First-principles data

Compound & Symmetry & Functional & Result \\
\hline
rhombohedral lithium cadmium gallium oxide LiCdGaO₃ & R-3m, No. 166 & r2SCAN+rVV10 & density 6.23 g/cm³; cohesive energy 4.13 eV/atom \\
trigonal Ti₃Te₂O₁₂ & P-31c, No. 163 & HSE06 & computed least direct gap 3.70 eV; computed band gap with spin-orbit coupling 3.70 eV \\